TaMoTe4 (Pm, no. 6) / rev-vdW-DF2 / ⟨dNN⟩ (Te site, 3-fold coordination) 2.766 Å
TiMo2SnTe8 (C2/m, no. 12) / GGA-PBEsol / ⟨dNN⟩ (Te site, 3-fold coordination) 2.784 Å
HfPtTe4 (P2/m, no. 10) / rev-vdW-DF2 / ⟨dNN⟩ (Te site, 3-fold coordination) 2.816 Å
HfPt3Te8 (C2/m, no. 12) / PBE+D3(BJ) / ⟨dNN⟩ (Te site, 3-fold coordination) 2.758 Å
VPtTe4 (P2/m, no. 10) / PBE+D3(BJ) / ⟨dNN⟩ (Te site, 3-fold coordination) 2.705 Å
ordered In0.5Ga0.5Te (Pm, no. 6) / PBE+D3(BJ) / ⟨dNN⟩ (Te site, 3-fold coordination) 2.773 Å
PbCdTe2O6 (Pm, no. 6) / GGA-PBEsol / ⟨dNN⟩ (Te site, 3-fold coordination) 1.917 Å
TaPtTe4 (P2/m, no. 10) / PBE+D3(BJ) / ⟨dNN⟩ (Te site, 3-fold coordination) 2.750 Å
Zr2TiMoTe8 (P2/m, no. 10) / rev-vdW-DF2 / ⟨dNN⟩ (Te site, 3-fold coordination) 2.830 Å
MoReTe4 (Cm, no. 8) / rev-vdW-DF2 / ⟨dNN⟩ (Te site, 3-fold coordination) 2.746 Å